Calculated properties

MACE-MPA-0 (machine-learned potential) predicts that intermetallic Ta2NbCo9 in No. 123 (at p = 5 GPa) has a cell volume per atom of 12 Å3/atom. DFT (PBE) predicts that Si6Ge5Sn in No. 8 (sheared by +1.5% between the [010] and [100] axes) has a theoretical minimum vertical band gap of 0.233 eV.